First-principles data

- Be2PbGeP4 (I-4): r²SCAN volume 19.2 Å3/atom
- Y4CO3 (#221): r²SCAN E_f -2.54 eV per atom
- Be2ZnBaO4 (#190): r²SCAN CBM effective mass 0.59 m_0
- LiCu11(PO4)4 (Cm): r2SCANh net magnetization 0.00 μ_B/atom
- InCdSbTe (#160): HSE calculated energy gap 0.70 eV
- InDy5Ge2 (#140): r²SCAN (remark: 4f moments left out; the magnetic order is undecided) largest atom-resolved magnetic moment 0.05 μ_B, Js 0.04 T, magnitude of the spin polarisation of the Fermi-level density of states 2 %
- CoV3 (#225): r²SCAN E_f -0.07 eV per atom
- MoMg3O6 (#146): r2SCAN, with faces that a learned potential relaxed and DFT didn't E_form of a 5 nm particle from MLFF-relaxed slabs not re-relaxed in DFT -2.525 eV per atom
- Nb2MnFe3 (P63/mmc): r²SCAN crystal elongation from the Wulff construction 1.02, flatness of the equilibrium crystal habit 1, proportion of the equilibrium particle surface occupied by the dominant facet type 28 %, average surface energy γ_avg of the Wulff particle 2.595 J m-2, E_form (5 nm NP) 0.242 eV per atom, particle sphericity from the Wulff construction 0.98
- VGe2(0001) surface (#180): r²SCAN E_surf 1.42 J m-2
- Cu63V (#225): r²SCAN E_f 0.01 eV per atom
- ZrVW (Imma): r²SCAN volume 17.5 Å3/atom